{"compound": "SnGe3Si6", "space_group": "Cm, No. 8", "system": "neutral Si vacancy (V_Si) (site 4 of 6), 30-atom simulation cell, with respect to the elemental phases", "method": "r2SCAN meta-GGA", "remark": "doubtful", "E_f [eV]": 3.00}
{"compound": "Al7Cu", "space_group": "P1, No. 1", "system": "neutral Al vacancy (V_Al) (next to 10 Al and 2 Cu), Al-rich limit, 32-atom supercell", "method": "HSE06 hybrid DFT", "remark": "doubtful: it includes the strain energy of another functional's geometry", "E_f [eV]": 0.70}
{"compound": "CdMgTe2", "space_group": "C2/m, No. 12", "system": "neutral Te vacancy (V_Te) (next to 4 Cd and 2 Mg), 48-atom simulation cell, with respect to the elemental phases", "method": "HSE06 hybrid DFT", "remark": "doubtful: it includes the strain energy of another functional's geometry", "E_f [eV]": 1.13}
{"compound": "Zr3IrCoNiAl3", "space_group": "P3", "system": "neutral Ir-on-Zr antisite, 27-atom cell, from the pure elements", "method": "r2SCAN meta-GGA", "E_f [eV]": 1.52}
{"compound": "Cu2BeCl4", "space_group": "I-42m, No. 121", "system": "neutral native Cu interstitial (Cu_i), 35-atom simulation cell, with respect to the elemental phases", "method": "MACE-MPA-0 (machine-learned potential)", "E_f [eV]": 1.68}
{"compound": "InPd3Nb12", "space_group": "Pmmm, No. 47", "system": "neutral Nb vacancy (V_Nb) (site 5 of 5), 32-atom simulation cell, with respect to the elemental phases", "method": "mBEEF", "remark": "doubtful: it includes the strain energy of another functional's geometry", "E_f [eV]": 2.44}
{"compound": "ZnCd5Se6", "space_group": "P1, No. 1", "system": "neutral Se vacancy (V_Se) (site 5 of 6), 24-atom simulation cell, with respect to the elemental phases", "method": "DFT-LDA", "E_f [eV]": 2.54}
{"compound": "RuCo2Cu", "space_group": "P4/mmm", "system": "neutral Co vacancy, 32-atom cell, from the pure elements", "method": "DFT (PBEsol)", "E_f [eV]": 1.46}
{"compound": "Pd3Zr2Te10", "space_group": "P-1, No. 2", "system": "neutral Te vacancy (V_Te) (site 1 of 5), 30-atom simulation cell, with respect to the elemental phases", "method": "HSE06+D3(BJ)", "remark": "doubtful: it includes the strain energy of another functional's geometry", "E_f [eV]": 1.59}
{"compound": "D019 Al3Ti", "system": "neutral Al-on-Ti antisite (Al_Ti), Ti-rich limit, 48-atom supercell", "method": "optB88-vdW", "remark": "doubtful: it includes the strain energy of another functional's geometry", "E_f [eV]": 1.88}
{"compound": "Al4NiPtIr2", "space_group": "P4mm, No. 99", "system": "neutral Ni-on-Ir antisite (Ni_Ir) (8-fold site), 32-atom simulation cell, with respect to the elemental phases", "method": "r2SCAN+rVV10", "E_f [eV]": 0.84}
{"compound": "Ga6P2As3Sb", "space_group": "Pmm2, No. 25", "system": "neutral Ga vacancy (V_Ga) (site 3 of 4), 24-atom simulation cell, with respect to the elemental phases", "method": "PET-MAD-S 1.6 (machine-learned potential)", "E_f [eV]": 3.90}
{"compound": "Sn3Ge5Se3Te5", "space_group": "Pm", "system": "neutral Sn interstitial, 32-atom cell, from the pure elements", "method": "optB88-vdW", "remark": "doubtful: it includes the strain energy of another functional's geometry", "E_f [eV]": 1.88}
{"compound": "Ni2GaS3", "space_group": "Cc", "system": "neutral S-on-Ni antisite (site 1 of 2), 36-atom cell, from the pure elements", "method": "MACE-MPA-0 (machine-learned potential)", "E_f [eV]": 1.82}
{"compound": "AlTi4C2S", "space_group": "P-6m2, No. 187", "system": "neutral Al vacancy (V_Al), 32-atom simulation cell, with respect to the elemental phases", "method": "OFR2", "remark": "doubtful: it includes the strain energy of another functional's geometry", "E_f [eV]": 2.92}
{"compound": "Ti5P3", "space_group": "P6_3/mcm, No. 193", "system": "neutral H in an interstitial position (H_i), P-rich limit, 32-atom supercell", "method": "PET-OMat-S (machine-learned potential)", "E_f [eV]": -0.56}
{"compound": "ZrLaGe", "space_group": "I4/mmm, No. 139", "system": "neutral Ge vacancy (V_Ge), 30-atom simulation cell, with respect to the elemental phases", "method": "vdW-DF-cx", "remark": "doubtful: it includes the strain energy of another functional's geometry", "E_f [eV]": 3.53}
{"compound": "Ga4Al4PAs7", "space_group": "R3", "system": "neutral As vacancy (site 1 of 3), 32-atom cell, from the pure elements", "method": "r2SCAN+D3(BJ)-ATM+SOC", "remark": "doubtful: it includes the strain energy of another functional's geometry", "E_f [eV]": 2.89}
{"compound": "Al5Ni2RhRu2", "space_group": "P4mm, No. 99", "system": "neutral Ru vacancy (V_Ru) (8-fold site), 40-atom simulation cell, with respect to the elemental phases", "method": "DFT-LDA", "remark": "doubtful: it includes the strain energy of another functional's geometry", "E_f [eV]": 1.43}
{"compound": "SnPb2Mg2S5", "space_group": "R3m, No. 160", "system": "neutral S vacancy (V_S) (site 5 of 5), 30-atom simulation cell, with respect to the elemental phases", "method": "HSE06 hybrid DFT", "E_f [eV]": 2.64}
{"compound": "Mo3TaSe4Te4", "space_group": "P1, No. 1", "system": "neutral Se vacancy (V_Se) (site 2 of 4), 24-atom simulation cell, with respect to the elemental phases", "method": "rVV10", "remark": "doubtful: it relaxed to a cell whose proportions differ from the given one's by over 8%", "E_f [eV]": 2.60}
{"compound": "Rh5Ti2Si", "space_group": "Pbam, No. 55", "system": "neutral Ti vacancy (V_Ti), 32-atom simulation cell, with respect to the elemental phases", "method": "DFT (PBEsol)", "E_f [eV]": 4.02}
{"compound": "Y6TaNbO14", "space_group": "C2/m", "system": "neutral Nb interstitial, 44-atom cell, from the pure elements", "method": "r2SCAN meta-GGA", "E_f [eV]": 3.28}
{"compound": "ZnIrY", "space_group": "Cmcm, No. 63", "system": "neutral Ir vacancy (V_Ir), 36-atom simulation cell, with respect to the elemental phases", "method": "HSE06 hybrid DFT", "remark": "doubtful: it includes the strain energy of another functional's geometry", "E_f [eV]": 1.76}